First-principles data

V_Si at a 30° Shockley partial in cubic Si (silicon) (Fd-3m, cubic) (Burgers vector 1/6⟨112⟩, line along ⟨110⟩, glide plane (111), core structure: glide set, with its core atoms paired along the line, one defect per 15.4 Å of line) was studied in r²SCAN (remark: this method missed its lab check), where its binding energy to the dislocation (positive if they attract, charge 0) equals 1.72 eV and its binding energy to the dislocation (positive if they attract, charge -1) equals 1.54 eV.